{"compound": "Nb₃In", "space_group": "P4/mmm", "system": "Nb_{In} (q = 0), 32 atoms per supercell", "method": "r2SCAN meta-GGA", "DOS within ~0.4 eV of EF [states/eV per atom]": 0.700}
{"compound": "Ca₄Pd₂Au", "space_group": "R-3m", "system": "Au_{Pd} (q = 0), 28 atoms per supercell", "method": "r2SCAN meta-GGA", "DOS within ~0.4 eV of EF [states/eV per atom]": 0.512}